1. MgHfO3 (R-3), (0001) surface, slab: large: the study of adsorption in HSE06+D4 (starting from r2SCAN's structures) energy of adsorption of fluorine from D4-corrected HSE06 2.056 eV
2. tetragonal ordered Sr$_{0.8}$Ca$_{0.2}$O (I4/m), (001) surface plane: the study of adsorption in HSE06+D4 (starting from r2SCAN's structures) energy of adsorption of fluorine from D4-corrected HSE06 0.763 eV
3. monoclinic LaYO$_2$(O$_2$) (Cm), (010) surface plane: the study of adsorption in HSE06+D4 (starting from r2SCAN's structures) energy of adsorption of fluorine from D4-corrected HSE06 -0.081 eV
4. orthorhombic Ca$_2$ZrO$_4$ (Pbam), (010) surface plane: the study of adsorption in HSE06+D4 (starting from r2SCAN's structures) energy of adsorption of fluorine from D4-corrected HSE06 0.891 eV
5. Y2O2(O2) (C2/m), (001) surface: the study of adsorption in HSE06+D4 (starting from r2SCAN's structures) energy of adsorption of fluorine from D4-corrected HSE06 1.46 eV
6. BaCaGa4O8 (Imm2), (110) surface: the study of adsorption in HSE06+D4 (starting from r2SCAN's structures) energy of adsorption of fluorine from D4-corrected HSE06 0.076 eV
7. Sr3Hf2O7 (Cmc21), (100) surface: the study of adsorption in HSE06+D4 (starting from r2SCAN's structures) energy of adsorption of fluorine from D4-corrected HSE06 0.709 eV